Within optB88-vdW, CaMgGa2Al (space group I-4m2) (remark: without LO-TO splitting) is found to have a highest Γ-point phonon frequency of 286 cm^-1.
Within HSEsol, Mg4Nb2O9 (space group P3) is found to have a calculated lowest direct band-gap energy E_dir of 3.809 eV.
Within PBEsol, Cr5Sn (space group Cmmm) is found to have a volume per atom of 12.6 Å³ per atom.
Within PBEsol, HfGeO4 (space group Pc) is found to have an electron effective mass of 0.55 mₑ.
Within HSE06, SrCrO2 (space group P4/mmm) ((100) plane strained biaxially by +2%) is found to have a net magnetization of 0.00 Bohr magnetons per atom.
Mn6ZnSnN2 (space group P4/mmm) was studied in r2SCAN, where its length of lattice vector a equals 4.023 Å, its c-axis lattice parameter equals 8.078 Å, its D_calc equals 6.881 g/cm3, its average distance from each atom to its closest neighbor equals 2.168 Å, its d_min(N–first shell) equals 1.986 Å and its largest N–ligand distance in the first coordination shell equals 2.053 Å.
Within PET-MAD-S 1.6 (machine-learned potential), RaCaScNbO6 (space group F-43m) is found to have a frequency of the lowest Γ-point optical mode (negative values denote imaginary frequencies) of -160.5 cm^-1.
CdBe4SSe4 (space group R3m) was studied in r2SCAN, where its electron effective mass equals 0.39 mₑ.
FePt2Zn (space group Pmmm) (120° spin-spiral state) was studied in LDA, where its DOS within ~0.4 eV of EF equals 0.906 states/eV per atom, its maximum site-projected spin moment equals 2.941 Bohr magnetons and its energy relative to the FM-initialized state equals 110.2 meV per Fe atom.
ordered CuGa0.5Al0.5S2 (space group I-4) (uniaxially strained by +3% along [110]) was studied in LDA (VWN), where its calculated lowest direct band-gap energy E_dir equals 1.090 eV.
Hf4Zr2GaBi2 (space group Amm2) was studied in r2SCAN, where its length of lattice vector a equals 3.977 Å, its unit-cell parameter b equals 13.18 Å, its c-axis lattice parameter equals 7.630 Å, its D_calc equals 11.50 g/cm3 and its average distance from each atom to its closest neighbor equals 2.850 Å.
Zr2Nb2CN (space group P3m1) was studied in PET-OMAD-S (machine-learned potential), where its bulk elastic modulus equals 163 GPa.
MnCoP2 (space group P4/mmm) (at p = 6 GPa) was studied in HSE06, where its elastic Debye temperature θD equals 584.5 K.
Within PBEsol, Zn6Hg2S6TeSe (space group Imm2) (+1.6% biaxial strain in the (001) plane, other dimensions held) is found to have a direction-averaged hole mass mh (harmonic mean) of 0.212 mₑ, a total energy per atom referenced to zero strain of 4.523 meV per atom and an average in-plane stress (σxx + σyy)/2 (tensile > 0) of 2.160 GPa.
Within DD-r2SCANH, Si2H2Cl4 (space group P21/c) is found to have a calculated lowest direct band-gap energy E_dir of 7.693 eV.
Within r2SCAN, MnGa6 (space group Cmcm) is found to have a calculated Eg of 0.00 eV.
LaNi2Sb2 (space group I4/mmm) was studied in PBEsol, where its formation energy from the elements equals -0.69 eV per atom.
YScTi4Co2 (space group Pm) (at 10 GPa) was studied in r2SCAN, where its volume per atom equals 16.3 Å³ per atom.
Ti3PtSi4 (space group Pm) (uniaxially strained by -0.75% along [001]) was studied in PBEsol, where its DOS within ~0.2 eV of EF equals 0.646 states/eV per atom, its total energy per atom referenced to zero strain equals 0.302 meV per atom and its σ_uniaxial (tensile > 0) equals -0.709 GPa.
C10H10O4S2 (space group P-1) (at p = 8 GPa) was studied in SCAN, where its electron effective mass equals 1.22 mₑ.
Ra2LaOsO6 (space group Fm-3m) was studied in r2SCAN, where its net magnetization equals 0.30 Bohr magnetons per atom.
In2Al2B3N7 (space group Imm2) was studied in PBEsol (remark: doubtful: two programs disagree under PBEsol), where its direction-averaged hole mass mh (harmonic mean) equals 0.689 mₑ.
Ta2NbTe4 (space group Pm) was studied in optPBE-vdW, where its formation energy from the elements equals -0.30 eV per atom.
Within HSE06, Sc2CoIn (space group P4/mmm) (remark: doubtful) is found to have a net magnetization of 0.27 Bohr magnetons per atom.